{"formula": "monoclinic ZrO₂", "sg": "P2₁/c", "case": "Nᵢ, charge 0, spin 1/2, about C1 symmetry, nucleus: Zr with 7 O at 2.10 to 2.32 Å and 1 N at 2.20 Å, 2.2 Å from the atom with the most spin", "xc": "r²SCAN on HSE06 geometries", "remark": "this charge is never the stable one; the isotropic part is numerically unsure by about 3 MHz; the isotropic part lacks core polarization; in a test radical the isotropic part was over 25% off the all-electron value", "isotropic ⁹¹Zr hyperfine coupling a [MHz]": 5.74}